## indium gallium yttrium nitride InGaY2N4 (space group No. 160), +3.6% uniaxial strain along [11-20]
r²SCAN results
lattice constant c: 34.66 Å
density: 5.426 g/cm³
mean distance to the nearest neighbour: 2.112 Å
shortest distance from Ga to its first shell of neighbours: 1.924 Å
longest distance from Ga to its first shell of neighbours: 2.177 Å
mean transverse strain: -1.255 %

## SrCa2Te3 (space group P-3m1)
r²SCAN results
volume: 34.3 Å³ per atom

## BaMg2AgGa (space group I4mm)
PET-MAD-S 1.6 (machine-learned potential) results
volume: 26.0 Å³ per atom

## Pt2CuAl (space group P4/mmm)
GGA-PBEsol results
volume: 13.6 Å³ per atom